Computed values

Ti₆C₂N [P4₂/mnm, no. 136]
functional: r2SCAN
total e–ph coupling constant: 0.37
Σλ_ν/λ for the three lowest phonon branches (ν = 1–3): 7 %
T_c: 0.31 K
anisotropic T_c: 0.37 K
Tc (McMillan): 0.35 K
Allen-Dynes superconducting critical temperature: 0.36 K

tin(II) oxide [Pmn2₁, no. 31]
functional: r²SCAN and r²SCAN+rVV10
remark: signs depend on the cell's orientation
r23 (ionic): 2.41 pm/V
r42 (ionic): 1.59 pm/V
r33 (ionic): 0.76 pm/V
r51 (ionic): -0.50 pm/V
r13 (ionic): -1.48 pm/V

baddeleyite-type tantalum oxide nitride
functional: r2SCAN
CBM shift per unit temperature at room temperature excluding lattice expansion: -0.04 meV/K
conduction band edge shift due to zero-point motion in a fixed cell: -90 meV
fixed-lattice ΔE_CBM(300 K): -94 meV

Na2La2Ti3O10 [I4/mmm]
functional: r2SCAN
high-frequency dielectric constant ε_∞: 4.64
ε_ion: 119
refraction index: 2.15
birefringence Δn: 0.164
normal-incidence reflectivity from ε_∞: 0.134
optical polarizability: 27.6 Å³ per formula unit

platinum disulphide [R3̄m, no. 166]
functional: HSE06+SOC
carrier concentration n = p in the undoped material at 900 K: 3.4e+16 cm⁻³

K₃(B₁₂H₁₂)I [R3̄m, no. 166]
functional: r2SCAN
remark: has imaginary modes; without LO-TO splitting
ω_max(Γ): 2606 cm^-1

Nb₂FeNiSn₂ [I4̄2d, no. 122], absolute temperature 600 K
functional: r2SCAN
frequency at 50% cumulative lattice thermal conductivity for 100 nm grains: 96 cm^-1
frequency at 90% cumulative lattice thermal conductivity for 100 nm grains: 187 cm^-1

Dy₃BeCrS₇ [P6₃, no. 173], absolute temperature 300 K
functional: r2SCAN
wavenumber below which vibrational modes carry 50% of the heat current: 38 cm^-1
wavenumber below which vibrational modes carry 90% of the heat current: 156 cm^-1